Calculations on Sr<sub>6</sub>CdHf(BO<sub>3</sub>)<sub>6</sub> [R-3, rhombohedral] with DFT-r2SCAN yield a constant-volume specific heat capacity at 298 K of 0.468 J/g·K. Calculations on Ga2Te2S [Cc] with r2SCAN+rVV10 yield a constant-volume specific heat capacity at 298 K of 0.275 J/g·K.